Calculated properties

Nb-W-Mo compound NbW₃Mo₂ (Imma), (1 1 0) facet, 8.1 Å thick layer by HSE06 hybrid DFT => workfunction 3.97 eV
Pd-Ni-Sn compound PdNi₂Sn₄ (C2/m) by DFT (PBEsol) => V/N 18.4 Å3/atom
TiFe4Zn (F-43m), neutral Ti-on-Fe antisite, 24-atom cell, from the pure elements by r2SCAN+rVV10 (remark: doubtful) => defect formation enthalpy ΔHf 0.23 eV
alpha-RuP4 (P21/c), (010) surface, 11.6 Å film by r2SCAN meta-GGA => surface energy σ 1.89 J/m²
Na₂Sb₂SeS₃ (Pm) by DFT (PBEsol) => V/N 23.1 Å3/atom
wurtzite zinc sulphide, Pt_{Zn} defect, 1/18 substitution by MS-B86bl (remark: doubtful: it includes the strain energy of another functional's geometry) => substitution energy 3.33 eV
W2RuPt (I4/mmm), neutral Pt vacancy, 32-atom cell by r2SCAN meta-GGA => near-Fermi-level density of states (DOS, window half-width ≈ 0.4 eV) 0.535 states/eV per atom
Ir-Co compound Ir₃Co₄ (I4/mmm) by DFT (PBEsol) => formation enthalpy 0.07 eV/atom